## IrAlO4 (I41md)
DFT-PBEsol results
remark: doubtful
resistivity from phonons at 300 K (in the basal plane): 24.60 μΩ cm
resistivity from phonons at 300 K (along c): 55.03 μΩ cm
electron-phonon coupling constant λ: 0.118
electrons' mean free path at 300 K: 12.24 nm

## MgNb2B6 (P6/mmm, #191)
DFT (r2SCAN) results
resistivity from phonons at 300 K (in the basal plane): 10.19 μΩ cm
resistivity from phonons at 300 K (along c): 24.57 μΩ cm
electron-phonon coupling constant λ: 0.309
electrons' mean free path at 300 K: 14.16 nm

## SrMgIn2Al (I-4m2)
DFT (r2SCAN) results
resistivity from phonons at 300 K (in the basal plane): 12.46 μΩ cm
resistivity from phonons at 300 K (along c): 34.80 μΩ cm
electron-phonon coupling constant λ: 0.247
electrons' mean free path at 300 K: 17.14 nm

## CaRh3Ga2 (P6/mmm)
DFT (r2SCAN) results
resistivity from phonons at 300 K (in the basal plane): 66.48 μΩ cm
resistivity from phonons at 300 K (along c): 7.875 μΩ cm
electron-phonon coupling constant λ: 0.815
electrons' mean free path at 300 K: 7.369 nm